Computed values

crystal & symmetry & system & method & remark & result & experimental value \\
\hline
Ru2Co3Ir(10-10) surface & P-3m1, #164 & 6.8 Å film & DFT (PBEsol) & - & γ_surf 2.9 J m⁻² & - \\
MoSiC2 & P63mc & neutral Si vacancy, 32-atom cell & DFT (PBE) & - & DOS within ~0.4 eV of EF 0.395 states/eV per atom & - \\
SnPt2Li(10-10) surface & P6_3/mmc, #194 & 3.9 Å film & DFT (PBE) & - & nearest-neighbor distance averaged over all atoms 2.598 angstrom; slab thickness between the outermost nuclei 2.499 angstrom; closest atom–atom distance 2.542 angstrom & - \\
MnCaF4 & I4/mcm, #140 & indium dopant on a calcium site, 1 in 4 & revPBE & doubtful: the moment doesn't fit the electron count, so bands are partly filled on this k-mesh & total magnetization of the cell 20.41 μ_B; highest spin magnetic moment among all atomic sites 4.666 μ_B & - \\
WMoSi4 & Cmmm, #65 & neutral molybdenum on the tungsten site, 36-atom cell, from the pure elements & r2SCAN+rVV10 & doubtful: it includes the strain energy of another functional's geometry & E_f -0.5 eV & - \\
corundum V2O3 & R-3c & (0001) surface, 7.1 Å film & DFT (PBEsol) & doubtful & DOS within ~0.2 eV of EF 0.580 states/eV per atom; DOS spin polarization near EF 67.42 % & - \\
Si2CGe & R3m & under +0.5% of biaxial strain in the (0001) plane (on the ordered crystal's own axes) & DFT (PBE) & - & cell length a 3.476 angstrom; lattice parameter c 17.90 angstrom & - \\
GaIn3N3As(11-20) surface & P3m1, #156 & 3.6 Å film & PET-OMat-S (machine-learned potential) & - & γ_surf 0.4 J m⁻² & - \\
Al4Sb3N & P-43m & - & DFT (PBEsol) & - & volume 23 Å3/atom & - \\
Cd2MgO3(11-20) surface & P3m1, #156 & 3.4 Å film & HSE06@PBE & - & computed electronic band gap 3.1 eV & - \\
NaBiS2 (sodium bismuth sulfide) & R-3m, #166 & neutral sodium vacancy defect, 28-atom cell & DFT-LDA & doubtful & total magnetization of the cell 0.000 μ_B; highest spin magnetic moment among all atomic sites 0.000 μ_B & - \\
Hf2ZrS6 & P-3m1 & As substituting for S (site 2 of 3), 1 in 24 & PBE+D3(BJ) & - & cell length a 3.608 angstrom; lattice parameter c 17.14 angstrom; average distance from the dopant site to its 3 nearest neighbors 2.684 angstrom; ΔV_atom/V_atom -0.632 % & - \\
TiNb2Sr3O9 & P-3m1, #164 & neutral niobium on the strontium site (site 1 of 2), 30-atom cell & DFT (PBE) & - & DOS within ~0.4 eV of EF 0.308 states/eV per atom & - \\
Ta2O5 (tantala) & Cmmm, #65 & (010) facet, 13.0 Å film & HSE06@PBE & - & computed electronic band gap 2.8 eV & bulk Ta2O5 (phase not stated): band gap 4.0 eV (approximate) \\
SiGe5N8 & Cc, #9 & carbon dopant on a nitrogen site (site 6 of 8), 1 in 16 & DFT (PBEsol) & - & ΔE_sub 3.1 eV & - \\
NbTaN2 & Cmc2_1, #36 & titanium dopant on a tantalum site, 1 in 8 & DFT (PBEsol) & - & ΔE_sub -0.5 eV & - \\
Cu2SrO3(100) surface & Pmmn, #59 & 8.0 Å film & DFT (PBE) & - & electron work function 4.2 eV & - \\
TiGeSi(010) surface & Imm2, #44 & 8.7 Å film & DFT-LDA & - & DOS within ~0.2 eV of EF 0.455 states/eV per atom & - \\
Al4Cd2S7O & R3m, #160 & - & SCAN & doubtful: it includes the strain energy of another functional's geometry & enthalpy of mixing ΔH_mix from the Fd-3m end members CdAl2O4 and CdAl2S4 91.20 meV atom⁻¹ & - \\
LiSrSbS3 & P21/c & (010) surface, 12.4 Å film & DFT (PBE) & - & γ_surf 0.6 J m⁻² & - \\
monoclinic TaBiBa2O6(010) surface & - & 12.2 Å film & DFT (PBE) & - & E_vac − E_VBM 5.2 eV & - \\
InAlO3(10-10) surface & P6_3/mmc, #194 & 11.3 Å film & DFT (PBE) & - & electron affinity χ 4.3 eV & - \\
Si3Ge3N8 & Pm, #6 & - & HSE06 hybrid DFT & - & computed electronic band gap 4.8 eV & - \\
Cs2GeCl6 (cesium hexachlorogermanate) & Fm-3m, #225 & neutral interstitial cesium, 36-atom cell & r2SCAN+rVV10 & - & computed max. energy gap near EF 2.701 eV; computed E_gap (HOMO-LUMO) 0.000 eV & - \\